Calculated properties

first intermediate in the aqueous cleavage of the Sn-N bond of Sn(OH)3-NHSn(OH)3 (a cluster model of the oxidised surface of a nitride of Sn) by HF2⁻, 3 further explicit waters, etchant at 1 mol/L, a path on which the metal first binds the new group; at this point: with the bond whole and a new group other than water on the metal | B3LYP-D4/C-PCM | internuclear distance of the scissile Sn–N bond to the leaving group: 2.196 Å | internuclear separation R(Sn–F) of the new bond: 2.036 Å | bond angle between the newly attached and departing groups: 172 degrees